First-principles data

HSE06@PBE predicts that greenockite (CdS) (+2.4% uniaxial strain along [0001]) has a calculated minimum vertical band gap of 2.041 eV. Measurements on unstrained CdS (P63mc) find a band gap of 2.53 eV (298 K).